Simulation summary

OCH3-terminated α-cristobalite SiO2(101) (4.9 OCH3/nm²), surface O atom (bonded to C and Si, and to Hf of the adsorbate; 0.8 Å below the adsorbate-free surface's top heavy atom) beside intact adsorbed HfCl4, adsorbate coverage of 0.61 per nm² by r2SCAN+rVV10 => d_O-C 1.45 Å, d_O-Si 1.66 Å, O–Hf bond length to the adsorbate 2.28 Å
fluorinated wurtzite ZnO(10-10), with 11.9 F per nm², surface Zn atom (bonded to 2 F and O, and to F of the adsorbate; 1.1 Å below the adsorbate-free surface's top heavy atom) beside reacted WF6 (split into F5W (on O and Zn) and F (on Zn)), coverage 0.75 per nm² by HSE06 ΔSCF on r2SCAN+rVV10 geometries (remark: its lab check passed, but had no case like this; the surface is metastable, as it has a lower form; its calibration, in a metal, may not carry over; other products may be lower) => EB(Zn 2p3/2) (adsorbate-free surface E_vac = 0, calibrated to one experimental line) 1028.57 eV
COH* → OH* + C* on Al-terminated NiAl(100) by rev-vdW-DF2 (remark: the saddle has no imaginary mode on a rigid slab) => TS C···O distance (bond cleavage) 1.63 Å, net charge on the adsorbate at the saddle point (Bader partitioning) -2.15 e, zero-point energy correction to the forward activation energy -0.01 eV
Zr migration along the fcc Rh Σ11 (113)[1-10] symmetric tilt GB by RPBE (remark: the same calculation in r2SCAN missed its lab check) => segregation energy relative to the most stable site in bulk Rh (negative = favourable) -0.26 eV
shorted FeCAP made of (111)-oriented Pca21 HfO2 and Ru(0001) electrodes, 6 cation planes thick, hcp Ru strained to fit the film, abrupt single-domain model, polarization counted from cubic fluorite, with 1/2 O removed and 1/2 N added for each outermost cation at its top interface, polarized away from the top interface by PBEsol on r2SCAN+rVV10 geometries (remark: not checked against measurements) => n-type Schottky barrier shift at the top interface with respect to the stoichiometric case -0.05 eV
tetragonal molybdenum silicide MoSi2 (I4/mmm), gallium on the molybdenum site, element-rich limits at μi = μi(pure element) or where a vacancy formation energy reaches zero, other compounds neglected by RPBE on r2SCAN geometries (remark: not checked against measurements; may not be converged with the cell's size) => solution energy of Ga under Mo-rich conditions, relative to bulk Ga 4.38 eV, solution energy of Ga under Si-rich conditions, relative to bulk Ga 3.00 eV
the reaction Ru(hfac)2(CO)2* → Ru(CF3C(O)CC(CF3)O)(hfac)(CO)2* + H* on Ru(0001) precovered with 13.2 Al per nm², 1.59 nm² cell, hfac: hexafluoroacetylacetonate by harmonic transition-state theory on rev-vdW-DF2 (remark: this method missed its lab check on clean surfaces' barriers; the surface itself rearranges; an adsorbed state may be short-lived; the barrier may be too high, as the path starts above the reactants' lowest state; the layer rearranges into a higher form than its reference, and a lower one may exist; the search may have missed a lower arrangement of the layer; may be too fast, as any rise to the separated fragments isn't counted) => log10 of the forward rate constant in s⁻¹ at 200 °C -2.1, log10 of the forward rate constant in s⁻¹ at 300 °C 0.5, log10 of the forward rate constant in s⁻¹ at 400 °C 2.4
O vacancy with added H near the interface of monoclinic HfO2(001) on amorphous SiO2, d = 0.7 Å from interface 1 into m-HfO2 by hybrid DFT (HSE06) (remark: one site in one model; not checked against measurements) => binding energy of H relative to a free H atom (positive if bound), charge state +1 before and after binding 3.68 eV
reaction cyclo[CCCCHCHCH]* → CCHCHCHCC* on Si/Ti-terminated C54-TiSi2(131) (axes a < b < c) by RPBE//rev-vdW-DF2 (remark: not checked against measurements) => reaction energy E_rxn, non-interacting separate adsorbates 0.07 eV
Cl/Cu(100) at a coverage of 1.0 atoms/nm², recoil ejection of CuCl from the surface, collective kick of the CuCl unit (shared ligands in) along the surface normal, outward, 8 Cu–Cu and 3 Cl–Cu bonds to the surface, Cu at −1.67 Å relative to the highest atom, 1.01 nm² cell, 0 K, one 5.193 eV trajectory by r2SCAN molecular dynamics => pull-back force on CuCl at 186.65 fs 0.55 eV/Å
m-ZrO2, zirconium self-interstitial, N↑ − N↓ equivalent to 1 μB at q = +3 and 0 μB at q = +2 by hybrid DFT (HSE06) (remark: such values missed their lab check) => emission bandwidth at 0 K for electron capture by a center of charge +3 0.43 eV
Ge (Fd-3m) with Zn on 1.56% of the Ge sites (6.8×10²⁰ cm⁻³), periodic array of neutral dopants, at the undoped r2SCAN lattice, no spin-orbit coupling, conduction band edge taken at L by HSE06 on r2SCAN geometries (remark: this method missed its lab check; the band edge that is followed isn't the host's outermost in this method) => calculated change in Eg on adding as many holes to the undoped host in jellium -0.029 eV
indium gallium oxide (amorphous, 1 In per 2 Ga), Ga atom (with a share of the trapped electrons; neighbours O at 1.87, 1.99 and 2.07 Å; nearest metal In at 2.62 Å; 1.78 Å from the defect) at an O vacancy holding one H (charge -1; as H on metal; the missing O was bonded to 2 In and 1 Ga; nearest metals In at 1.6 Å, Ga at 1.8 Å, In at 2.5 Å, Ga at 3.1 Å and Ga at 3.3 Å) by r2SCAN ΔSCF (remark: not checked against measurements; a learned potential made the glass; metals trap two of the electrons, and in HSE06 such forms are almost never as stable as charge +1; without the cell's charged background, about 0.2 eV higher per unit of positive charge) => core-electron binding energy shift ΔCEBE of Ga 2p from the Ga mean in the defect-free film -0.32 eV
(0001) surface of 4H-SiC with every top-layer Si capped by a single H, recoil ejection of SiH from the surface, kick 25° from the outward normal at a random open azimuth to the group SiH as a whole, which has 3 Si-C bonds to the surface and whose Si lies 1.49 Å below the highest atom, 0.98 nm² cell at 0 K, one trajectory after a recoil of 14.91 eV by r2SCAN molecular dynamics => SiH kinetic energy perpendicular to the surface at 83.75 fs 0.95 eV, SiH kinetic energy perpendicular to the surface at 103.76 fs 0.87 eV
bixbyite In2O3, defect pair of molybdenum on the indium site and a vacancy on the indium sublattice, charge +1, spin 1/2, on the In site with 6 O at a mean 2.18 Å and the In site with 6 O at a mean 2.19 Å, about C1 symmetry, nucleus: In with 6 O at 2.11 to 2.27 Å, 2.22 Å from the atom with the most spin by PBEsol on HSE06 geometries (remark: this charge is never the stable one) => spin density integrated over the atom's Voronoi cell -0.006 electrons
gaseous n-C5H12, name: pentane by G0W0@ωB97X-D3(BJ)//ωB97X-D3(BJ) => ionisation energy of occupied level 7, counted from the highest, degenerate levels grouped 14.1 eV, ionisation energy of occupied level 8, counted from the highest, degenerate levels grouped 14.1 eV, ionisation energy of occupied level 9, counted from the highest, degenerate levels grouped 15.2 eV, ionisation energy of occupied level 10, counted from the highest, degenerate levels grouped 16.3 eV, ionisation energy of occupied level 11, counted from the highest, degenerate levels grouped 19.3 eV, ionisation energy of occupied level 12, counted from the highest, degenerate levels grouped 20.0 eV
sixfold-coordinated site on GaF3(01-12), reaction Ga(C2H5)3* → Ga vacancy + Ga(C2H5)3(g) at a top Ga atom (originally bonded to 6 F), simulation cell with a 2.01 nm² cross-section parallel to the surface by RPBE//r2SCAN+rVV10 (remark: not checked against measurements; a state may be metastable) => etch product desorption energy 1.21 eV
HfO2(001) (monoclinic, clean surface), surface Hf atom (bonded to 5 O and H, and to 2 C of the adsorbate; 0.8 Å below the adsorbate-free surface's top heavy atom) beside intact adsorbed ZnEt2, adsorbate coverage of 0.95 per nm² by r2SCAN ΔSCF on r2SCAN+rVV10 geometries (remark: its lab check passed, but had no case like this; the surface is metastable, as it has a lower form; less sure for a transition metal in a compound) => XPS chemical shift of Hf 4f7/2 from the substrate component 0.11 eV, ΔBE_initial(Hf 4f7/2) vs. substrate peak 0.10 eV, relaxation contribution to the Hf 4f7/2 chemical shift with respect to the substrate peak 0.01 eV
acid hydrolysis of the Si–N bond in the silicon nitride cluster model Si(NH2)2(OH)-NHSiH3 by H3O⁺ in aqueous solution, microsolvated by 2 extra waters, 1 mol/L etchant, associative route by PBE0-D3(BJ)/SMD//B3LYP-D4 (remark: this method missed its lab check; probably overstates the barrier, as another protonated group would leave first; ωB97M-V's Si-N barriers are far below those from measured etch rates) => maximum Gibbs energy rise from the reactants or any minimum to a later transition state at 25 °C 55.5 kJ/mol, common logarithm of the transition-state theory (TST) rate per bond per second in 1 molar etchant at 25 °C 3.1
amorphous phase of In-Ga-Zn-O with 2:3:1 cation stoichiometry, O atom (neighbours Ga at 1.82 Å (which has 4 O), Ga at 1.83 Å (4 O), In at 2.32 Å (6 O)), undefected host, quenched structure no. 5, broadening width 1 eV, energies corrected to reproduce the experimental peak in ZnO by LAK with a full core hole on r2SCAN geometries (remark: not checked against measurements; a learned potential made the glass) => oxygen K-edge photoabsorption cross section at peak 1 of 3 1.09 Mb, σ_peak (O K-edge, 2nd of 3 peaks) 0.96 Mb, O K-edge XANES peak cross-section (peak 3 of 3) 0.89 Mb
reaction of HF with SiF3(CH2F) in water to give CH3F and SiF4, un-ionized molecules at 1 M in pure water, without explicit solvation by ωB97M-V/C-PCM//B3LYP-D4 (remark: checked against only a few measurements) => ΔG_rxn at 25 °C -138.9 kJ/mol
Ge (Fd-3m), Se on Ge's site at the perfect screw dislocation, Burgers vector 1/2⟨110⟩, line along ⟨110⟩, core structure: glide set, reconstructed with a double period, one defect per 16.1 Å of line by DFT (r2SCAN) (remark: not checked against measurements) => charge transition level ε(+2/+1) in the bulk, relative to the VBM 0.10 eV
hydrogen-terminated silicon (110) with one Si-H bond per top-layer atom, etch step (*Si)(*SiH)2Si• + NF3(g) → (*Si)(*SiH)2SiF + NF2(g) (the dangling bond taking F from NF3), computational cell spanning 1.25 nm² in the surface plane by transition-state theory on HSE06-D3(BJ)//r2SCAN+rVV10 with a ωB97M-V cluster correction (remark: r2SCAN+rVV10 missed its lab check on barriers; semilocal DFT tends to lower or remove radicals' barriers) => log10(r/s⁻¹) for barrier crossing per vacant site from the gas at 1 Torr and 25 °C -1.1, log10(r/s⁻¹) for barrier crossing per vacant site from the gas at 1 Torr and 250 °C 0.8, log10(r/s⁻¹) for barrier crossing per vacant site from the gas at 1 Torr and 600 °C 2.0, log10 of the forward rate constant (s⁻¹) at 25 °C, starting from the adsorbed reactant 8.1
tetragonal tantalum nitride Ta4N5 (I4/m), titanium on the tantalum site, element-rich limits at μi = μi(pure element) or where a vacancy formation energy reaches zero, other compounds neglected by PBEsol on r2SCAN geometries (remark: not checked against measurements) => solution energy of Ti under Ta-rich conditions, relative to bulk Ti -1.26 eV, solution energy of Ti under N-rich conditions, relative to bulk Ti -4.10 eV
β-Si3N4(10-10), initially bare, with 2 N replaced by 3 O at 0.8 per nm², recoil ejection of O from the surface, single recoil event of 9.445 eV, outermost O knocked outward at 0° to the surface normal, 2 O-Si bonds to the substrate, 1.32 nm² supercell at 0 K by r2SCAN molecular dynamics => increase in potential energy at t = 5.27 fs 2.36 eV, increase in potential energy at t = 11.93 fs 5.49 eV, increase in potential energy at t = 21.81 fs 6.97 eV, increase in potential energy at t = 33.72 fs 7.18 eV, increase in potential energy at t = 53.19 fs 8.02 eV, increase in potential energy at t = 75.65 fs 8.70 eV
indium zinc oxide (amorphous, 1 In per 3 Zn), H atom (of a hydroxyl; nearest O at 0.988 and 1.76 Å; its O has Zn at 2.04 Å (which has 5 O), Zn at 2.10 Å (4 O), Zn at 2.15 Å (4 O), In at 2.63 Å (4 O)) at interstitial H (charge -1; as a hydroxyl; nearest metals Zn at 2.3 Å, Zn at 2.4 Å, Zn at 2.5 Å, Zn at 2.5 Å and Zn at 2.5 Å) by HSE06 on r2SCAN geometries (remark: such values missed their lab check, which had only other elements; a learned potential made the glass; it may ionize in a larger cell; metals trap two of the electrons, and in HSE06 such forms are almost never as stable as charge +1) => ²H QCC (C_Q) 0.236 MHz, quadrupole asymmetry parameter η 0.03
MgO (Fm-3m), N on O's site next to N on O's site, charge -1, spin 1/2, about D2h symmetry, nucleus: O with 6 Mg at 2.05 to 2.16 Å, 3.02 Å from the atom with the most spin, mean of 4 alike by DD-PBE0 on HSE06 geometries => isotropic hyperfine parameter a for ¹⁷O 4.10 MHz, ¹⁷O anisotropic HFCC A_aniso (A∥ = A_iso + 2A_aniso) -0.30 MHz, ¹⁷O quadrupolar coupling constant CQ 0.58 MHz, spin density integrated over the atom's Voronoi cell -0.002 electrons
γ-polytype InSe (R3m) where Sn occupies 3.12% of the In sites, dopant density 5.3 × 10²⁰ cm⁻³, bulk layered crystal, periodic array of neutral dopants, site beside 3 Se and 1 In (in its layer's upper half, along z), at the undoped r2SCAN+rVV10 lattice, lowest competing form, site symmetry 3m by r2SCAN+rVV10 (remark: not checked against measurements) => energy relative to the preferred form with site symmetry m 0.03 eV, avg. NN bond length at the Sn atom 2.779 Å, shortest Sn nearest-neighbor distance 2.700 Å, largest distance from Sn to a nearest neighbor 3.014 Å, displacement Δr of Sn relative to the host lattice site 0.14 Å, total magnetic moment per dopant 0.91 μB
In in place of one Zr atom 1.1 Å below the Si-terminated ZrSi2(021) surface, axes c < a < b, In relaxes off the site by BEEF-vdW on rescaled rev-vdW-DF2 geometries (remark: the same calculation in rev-vdW-DF2 missed its lab check on pure metals) => In-on-Zr defect formation energy E_f (chemical potentials: gas-phase InH3 − 3/2 H2 for In, elemental solid for Zr) 0.67 eV
a-InGaZnO4 surface at a coverage of 6.9 OH/nm², loss peak (mostly the rock of CH3 bonded to N) in the infrared difference spectrum (after less before, reacting groups only, field normal to the surface, 20 cm-1 line width) of the step O-H* + O-SiMe2(NMe2)* → (O)2SiMe2* + HNMe2 (earlier: SiMe2(NMe2)2 binds at O-H and loses NMe2 as HNMe2), cell covering 1.2 square nanometres by r2SCAN+rVV10 (remark: such values missed their lab check in r2SCAN+rVV10; one small patch, and a learned potential made the glass; the product may have lower forms) => harmonic vibrational frequency 1178 cm^-1
amorphous phase of In-Ga-Zn-O with 1:4:1 cation stoichiometry, O atom (bonded to 3 Ga at 1.84 to 2.13 Å), defect-free quenched configuration #8 by DFT (r2SCAN) (remark: such values missed their lab check; a learned potential made the glass) => ¹⁷O C_Q 6.03 MHz, quadrupole asymmetry parameter η 0.38
gaseous Rh(hfac)(CO), name: carbonyl(hexafluoroacetylacetonato)rhodium by binary-encounter-Bethe (BEB) theory on G0W0 levels//ωB97X-D3(BJ) (remark: not checked against measurements) => peak total electron-impact ionisation cross-section 27.4 Å², E(σ_max) for electron-impact ionization 99 eV